alpha-quartz GeO2 in P3121, interstitial Au / G₀W₀@r2SCAN + r2SCAN relaxation energies (remark: a lower state may be missing; spin-orbit coupling matters here, and is left out; less sure for a partly filled d or f shell; an unsure finite-size correction; the host's gap may be too narrow; not converged with the cell's size; not checked against measurements) / transition level above valence band (+2/+1): 1.76 eV
MgZn3Se4 in No. 215, Mo substituting for Zn, an ordered alloy / r2SCAN with HSE06 band edges (remark: less sure for a partly filled d or f shell; the host's gap may be too narrow) / transition level above valence band (+2/+1): 1.01 eV / transition level below conduction band (+2/+1): 1.63 eV / transition level above valence band (+1/-1): 2.11 eV / transition level below conduction band (+1/-1): 0.53 eV
AlN, Ti-H pair (Ti_Al–H_i), net spin 0 μB at charge 0 and 1 μB at charge -1 / HISS (remark: this method missed its lab check) / transition level above valence band (0/-1): 4.31 eV / transition level below conduction band (0/-1): 2.31 eV
MgZnO2 in No. 26, P substituting for O, an ordered alloy, on the 2a site with 2 Mg + 2 Zn neighbours at a mean 1.98 Å / HSE (remark: a charge may not be stable; an unsure finite-size correction; the host's gap may be too narrow; not checked against measurements) / transition level above valence band (+7/+5): 0.14 eV / transition level below conduction band (+7/+5): 3.72 eV
gallium substituting for tin in a free-standing black-phosphorus-like puckered SnSe monolayer / HSE (remark: one charge is never the lowest in HSE06 (negative U); such values missed their lab check) / transition level above valence band (+1/0): 0.90 eV / transition level below conduction band (+1/0): 0.70 eV / transition level relative to the vacuum level (+1/0): -3.88 eV / transition level above valence band (0/-1): 0.68 eV / transition level below conduction band (0/-1): 0.92 eV / transition level relative to the vacuum level (0/-1): -4.09 eV
single Zr atom adsorbed on a suspended 2H-MoTe2 monolayer / dielectric-dependent range-separated hybrid r2SCAN (remark: the same atoms are lower as another defect; such values missed their lab check) / transition level above valence band (0/-1): 1.56 eV / transition level below conduction band (0/-1): 0.34 eV / transition level relative to the vacuum level (0/-1): -3.84 eV
4H-SiC in P63mc, vacancy of Si next to interstitial F, on the hexagonal site of Si, net spin 1 μB at charge 0 and 2 μB at charge -1 / HISS (remark: the spin is unsure; may be a broken-symmetry spin state; this method missed its lab check) / transition level above valence band (0/-1): 2.34 eV / transition level below conduction band (0/-1): 1.34 eV
rhombohedral BaTiO3, Au substituting for Ba / r2SCAN with HSE06 band edges (remark: spin-orbit coupling matters here, and is left out; less sure for a partly filled d or f shell; the host's gap is unsure; this method missed its lab check) / transition level above valence band (+1/-1): 1.91 eV / transition level below conduction band (+1/-1): 2.05 eV
rhombohedral perovskite LaAlO3, vanadium substituting for Al, net spin 1 μB at charge +1 and 2 μB at charge 0 / HSE / transition level above valence band (+1/0): 2.71 eV / transition level below conduction band (+1/0): 2.75 eV
baddeleyite-type HfO2, F-Ti pair (F_O–Ti_Hf), on the O site with 3 Hf neighbours at a mean 2.08 Å, net spin 1 μB at charge 0 and 2 μB at charge -1 / HISS (remark: this method missed its lab check) / transition level above valence band (0/-1): 5.46 eV / transition level below conduction band (0/-1): 1.12 eV
Cr interstitial in hydrogenated amorphous silicon nitride (a-SiN:H, 20 at.% H), mean over cells' lowest sites / r²SCAN (remark: not checked against measurements; the glass is a bond-switching model; the guest binds to a flaw of the glass in some cells) / transition level above valence band (+2/+1): 1.47 eV / transition level above valence band (+1/0): 1.51 eV
α-Al2O3 in No. 167, C-vacancy pair (C_O–V_O), net spin 1 μB at charge -1 and 0 μB at charge -2, in a metastable form at charge -2 / r²SCAN (remark: this method missed its lab check) / transition level above valence band (-1/-2): 4.73 eV / transition level below conduction band (-1/-2): 2.42 eV
YAG (Y3Al5O12), C substituting for O / r2SCAN with HSE06 band edges (remark: an unsure finite-size correction; the host's gap may be too narrow) / transition level above valence band (+6/+4): 1.39 eV / transition level below conduction band (+6/+4): 4.87 eV
Ga3AlP4 in P-43m, Na on Ga's site, an ordered alloy / r2SCAN with HSE06 band edges + a polaron self-interaction correction (remark: may be too deep; a charge may not be stable) / transition level above valence band (-1/-2): 0.87 eV / transition level below conduction band (-1/-2): 1.42 eV
Si_W-V_Se defect pair in a free-standing 2H-WSe2 monolayer / dielectric-dependent range-separated hybrid r2SCAN (remark: such values missed their lab check) / transition level above valence band (-1/-2): 2.75 eV / transition level below conduction band (-1/-2): -0.17 eV / transition level relative to the vacuum level (-1/-2): -3.02 eV
α-quartz SiO2, S-F pair (S_O–F_i), in its lowest form at each charge / DD-r2SCAN (remark: not checked against measurements) / transition level above valence band (+1/0): 3.70 eV / pressure coefficient of the transition level's height above the valence band (+1/0): 118 meV/GPa / pressure coefficient of the transition level's depth below the conduction band (+1/0): 11 meV/GPa
cubic SrTiO3 in Pm-3m, Ir on Sr's site / G₀W₀@r2SCAN + r2SCAN relaxation energies (remark: spin-orbit coupling matters here, and is left out; less sure for a partly filled d or f shell; a charge may not be stable; the host's gap is unsure; not converged with the cell's size; not checked against measurements) / transition level above valence band (+3/+2): 1.19 eV / transition level above valence band (+2/+1): 1.40 eV
diamond cubic Si in Fd-3m, Sb on Si's site next to interstitial N, in its lowest form at each charge / HSE / transition level above valence band (+2/+1): 0.17 eV / pressure coefficient of the transition level's height above the valence band (+2/+1): -10 meV/GPa / pressure coefficient of the transition level's depth below the conduction band (+2/+1): -8 meV/GPa
Ni_Pt–V_Se complex in free-standing monolayer 1T-PtSe2 / HSE (remark: such values missed their lab check) / transition level above valence band (+1/0): 0.28 eV / transition level below conduction band (+1/0): 1.70 eV / transition level relative to the vacuum level (+1/0): -5.86 eV / transition level above valence band (0/-1): 1.23 eV / transition level below conduction band (0/-1): 0.75 eV / transition level relative to the vacuum level (0/-1): -4.91 eV
zinc-blende ZnS in F-43m, Hf on Zn's site / G₀W₀@r2SCAN + r2SCAN relaxation energies (remark: spin-orbit coupling matters here, and is left out; less sure for a partly filled d or f shell; the host's gap may be too narrow; not converged with the cell's size; not checked against measurements) / transition level above valence band (+2/+1): 2.51 eV
Se on S's site in free-standing monolayer SnS (puckered) / rev-vdW-DF2 (remark: an unsure charge correction; such values missed their lab check) / transition level above valence band (+2/0): -0.36 eV / transition level below conduction band (+2/0): 1.87 eV / transition level relative to the vacuum level (+2/0): -5.15 eV
amorphous MgAl2O4 with one added Rh atom, mean over cells' lowest sites / r2SCAN+rVV10 on r2SCAN geometries (remark: not checked against measurements; a learned potential made the glass) / transition level above valence band (+3/+2): 0.76 eV / transition level above valence band (+2/+1): 1.48 eV / transition level above valence band (+1/0): 2.51 eV / transition level above valence band (0/-1): 2.79 eV
rhombohedral Bi2Se3 in R-3m, Pd on Bi's site / HSE (remark: spin-orbit coupling matters here, and is left out; less sure for a partly filled d or f shell; a charge may not be stable; this method missed its lab check) / transition level above valence band (+1/0): 0.29 eV / transition level below conduction band (+1/0): 0.54 eV / transition level above valence band (0/-1): 0.38 eV / transition level below conduction band (0/-1): 0.46 eV
GaP, Ir substituting for Ga / HSE (remark: spin-orbit coupling matters here, and is left out; less sure for a partly filled d or f shell; a charge may not be stable) / transition level above valence band (+2/+1): 0.08 eV / transition level below conduction band (+2/+1): 2.18 eV
rutile TiO2 in P42/mnm, vacancy of Ti, net spin 1 μB at charge -1 and 0 μB at charge -2, in a metastable form at charge -2 / HISS (remark: one charge is never the lowest (negative U); depends on the cell's size; this method missed its lab check) / transition level above valence band (-1/-2): 2.25 eV / transition level below conduction band (-1/-2): 1.91 eV
1T-HfS2, Pt in an interstitial position / r2SCAN+rVV10 with HSE06 band edges (remark: a lower state may be missing; not converged with the cell's size; spin-orbit coupling matters here, and is left out; less sure for a partly filled d or f shell; a charge may not be stable) / transition level above valence band (+4/+3): 0.24 eV / transition level below conduction band (+4/+3): 1.61 eV
ZnSe, Pb substituting for Zn, in its lowest form at each charge / DD-r2SCAN (remark: not checked against measurements) / transition level above valence band (+1/0): 1.04 eV / pressure coefficient of the transition level's height above the valence band (+1/0): 13 meV/GPa / pressure coefficient of the transition level's depth below the conduction band (+1/0): 57 meV/GPa
HfZrO4 in No. 7, Sc substituting for Hf, net spin 1 μB at charge 0 and 0 μB at charge -1 / r²SCAN (remark: the same atoms are lower as another defect; the host itself traps this carrier about as well; this method missed its lab check) / transition level above valence band (0/-1): 0.10 eV / transition level below conduction band (0/-1): 4.37 eV
Se on S's site beside a vacancy of S in the same plane in free-standing monolayer 2H-WS2 / dielectric-dependent range-separated hybrid r2SCAN (remark: such values missed their lab check) / transition level above valence band (0/-1): 2.27 eV / transition level below conduction band (0/-1): 0.66 eV / transition level relative to the vacuum level (0/-1): -4.16 eV
Zn4SeS3 in No. 215, C substituting for S, an ordered alloy / r2SCAN with HSE06 band edges (remark: a charge may not be stable; the host's gap may be too narrow) / transition level above valence band (+3/+2): 0.19 eV / transition level below conduction band (+3/+2): 2.84 eV / transition level above valence band (+2/0): 0.26 eV / transition level below conduction band (+2/0): 2.77 eV
InAl3As4 in No. 215, Mg substituting for Al, an ordered alloy / HSE (remark: may be too deep; not checked against measurements) / transition level above valence band (0/-1): 0.23 eV / transition level below conduction band (0/-1): 1.92 eV
Si2N2O in Cmc21, B on Si's site next to N on O's site, in its lowest form at each charge / HSE (remark: not checked against measurements) / transition level above valence band (0/-1): 1.84 eV / pressure coefficient of the transition level's height above the valence band (0/-1): 11 meV/GPa / pressure coefficient of the transition level's depth below the conduction band (0/-1): 47 meV/GPa